fergusonite lutetium tantalate (C2/c) by r²SCAN => highest zone-centre vibrational wavenumber excluding the longitudinal-optical (LO) shift 824 cm^-1, Raman shift of the strongest line from 120 to 400 cm⁻¹ 345 cm^-1, Raman scattering efficiency of the strongest peak in the 120–400 cm⁻¹ range 145.0 10⁻⁹ per cm and steradian, total Raman efficiency S_tot in the 120–400 cm⁻¹ window without LO lines 397.4 10⁻⁹ per cm and steradian, area fraction of the most intense Raman band in the 120–400 cm⁻¹ range among all bands above 50 cm⁻¹ (excluding longitudinal modes) 16 %